DFT results

Calculations on RhFeSrAs2 (No. 119) with LDA yield a N(E) within ~0.2 eV of EF of 0.490 states/eV per atom.
Calculations on a slab model of the (010) surface of Ag2FeLa5 (approximately 12 Å thick, indexed in the ordered unit cell, with Y on the outermost La sites) with r²SCAN yield a N(E) within ~0.2 eV of EF of 0.986 states/eV per atom.
Calculations on the (110) surface of ZrAg2In (Fm-3m) (4.7 Å film) with rev-vdW-DF2 yield a N(E) within ~0.2 eV of EF of 0.816 states/eV per atom.
With r²SCAN, we obtain for MoHfV2O8(010) surface (No. 35) (film 10.0 angstroms in thickness) a N(E) within ~0.2 eV of EF of 0.299 states/eV per atom, a DOS spin polarization near EF of 99.98 % and a largest local spin magnetic moment μ_spin of 1.617 Bohr magnetons.
With WC, we obtain for Ni3CoFe2(010) surface (No. 65) (film 15.7 angstroms in thickness) a N(E) within ~0.2 eV of EF of 0.818 states/eV per atom, a DOS spin polarization near EF of -61.69 % and a largest local spin magnetic moment μ_spin of 3.076 Bohr magnetons.
With rev-vdW-DF2, we obtain for Au5Ba(10-10) surface (No. 191) (film 4.0 angstroms in thickness) (remark: doubtful) a N(E) within ~0.2 eV of EF of 0.372 states/eV per atom.
Calculations on Fe2BaH6(10-11) surface (No. 191) (film 6.2 angstroms in thickness) with HSE06 yield a N(E) within ~0.2 eV of EF of 0.078 states/eV per atom, a DOS spin polarization near EF of 35.35 % and a largest local spin magnetic moment μ_spin of 2.898 Bohr magnetons.
With PBEsol, we obtain for a (001) film of Mn2Zn5 (about 10 Å thick ({11-23} on the underlying hexagonal axes)) (remark: not the ground state) a N(E) within ~0.2 eV of EF of 0.588 states/eV per atom, a DOS spin polarization near EF of -33.87 % and a largest local spin magnetic moment μ_spin of 3.627 Bohr magnetons.